Computed values

With DFT-HSE06, we obtain for C_N (site 2 of 4) in SnSi2N4 in Cc, monoclinic (site fraction 1/16) a theoretical widest gap near the Fermi level of 2.352 eV, a theoretical gap between filled and empty levels of 2.352 eV, a net spin moment of the cell of 1 μB and a largest spin moment on one atom of 0.396 μB.
With vdW-DF2, we obtain for Ga_Hg (site 3 of 3) in ordered Cd0.2Hg0.6Zn0.2S in Cm, monoclinic (site fraction 1/9) (remark: doubtful: it includes the strain energy of another functional's geometry) a substitution energy of -1.66 eV.
Calculations on Ta_Ti in TiPtCu4 in F-43m, cubic (site fraction 1/4) with r2SCAN+SOC yield a density of states within about 0.4 eV of the Fermi level of 0.449 states/eV per atom.
Calculations on the (110) facet of Hf2Ti3CN4 in I4mm, tetragonal (6.5 Å thin film) with DFT-HSE06 yield a work function of 2.53 eV.
With DFT-HSE06, we obtain for a (11-20)-oriented slab of V2AlC (≈7-Å-thick layer with the outermost Al substituted by Si, indices in the ordered crystal's lattice basis) a density of states within about 0.2 eV of the Fermi level of 0.319 states/eV per atom.
Calculations on the (010) surface of CN in Pnnm (13.2 Å film) with DFT-r2SCAN yield a theoretical band gap of 0.00 eV.
With DFT-r2SCAN, we obtain for ordered Hg0.25Zn0.75S0.5Se0.5 in P3m1, trigonal a theoretical widest gap near the Fermi level of 0.586 eV and a theoretical gap between filled and empty levels of 0.586 eV.
Calculations on Au substituting for Si in β-Si3N4 in P63/m (1 in 18) with HISS yield a theoretical widest gap near the Fermi level of 3.220 eV, a theoretical gap between filled and empty levels of 1.795 eV, a net spin moment of the cell of 1 μB and a largest spin moment on one atom of 0.275 μB. Measurements on undoped Si3N4 (amorphous) find a band gap of 5.0 eV (stoichiometric).
With DFT-HSE06, we obtain for a neutral In vacancy (site 1 of 3) in In3Ga2Al2As7 in P1 (28-atom cell, from the pure elements) (remark: doubtful: it includes the strain energy of another functional's geometry) a formation energy of 4.25 eV.
With DFT (LDA), we obtain for I_Te in HfSTe in P-3m1, trigonal (site fraction 1/8) (remark: doubtful: it includes the strain energy of another functional's geometry) a substitution energy of -0.57 eV.
With DFT-PBEsol, we obtain for Pd_Co in Co2AlSi2 in P-3m1, trigonal (site fraction 1/12) a substitution energy of 0.46 eV.
With MS1, we obtain for the (001) facet of Mg4Y3Cu2 in C2/m, monoclinic (7.6 Å thin film) (remark: doubtful) a density of states within about 0.2 eV of the Fermi level of 0.722 states/eV per atom.